DFT results

| formula | system | theory | remark | result |
|---|---|---|---|---|
| thermal ALD of Ru on Ru(0001) from Ru(EtCp)2, then HCOOH | doses: 10 Pa for 2 s then 100 Pa for 10 s, with 5 s purges | a mean-field microkinetic model on RPBE//rev-vdW-DF2 (worse than guessing on published processes) | this model missed its lab check; the model has no sink for the precursor's carbon, so any that stays limits growth; no growth of Ru; that may be false, as this functional puts deposition too far uphill | net number of Ru atoms deposited per unit area per cycle at 100 °C 0.00 atoms/nm²; net number of Ru atoms deposited per unit area per cycle at 200 °C 0.00 atoms/nm²; net number of Ru atoms deposited per unit area per cycle at 300 °C 0.00 atoms/nm²; net number of Ru atoms deposited per unit area per cycle at 400 °C 0.00 atoms/nm² |
| RuSi deposition on (110)-oriented, Ru/Si-terminated CsCl-type RuSi by thermal ALD with RuF5 dosed before SiH3N(CH3)2 | doses: 10 Pa for 2 s then 100 Pa for 10 s, with 5 s purges | a mean-field microkinetic model on RPBE//rev-vdW-DF2 (worse than guessing on published processes) | this model missed its lab check; some by-products' volatility is assumed; saturation is unsure, as dense layers rebuild the surface; self-limited growth, off the film's composition, with solid C favoured | net number of Ru atoms deposited per unit area per cycle at 200 °C 3.1 atoms/nm²; net number of Si atoms deposited per unit area per cycle at 200 °C 1.2 atoms/nm² |